Within HSE, interstitial Na in orthorhombic Sb2Se3 (Pnma) is found to have a distance from the Na atom to its nearest neighbour, Se (charge +1) of 2.88 Å.